orthorhombic Sn8CuAu in C222 (-3.6% equibiaxial strain in (100)) was studied in SevenNet-l3i5 (machine-learned potential), where its average volume per atom equals 24.9 Å^3/atom.
rhombohedral AlSc2N3 in R3 was studied in DFT-PBEsol, where its average volume per atom equals 12.2 Å^3/atom.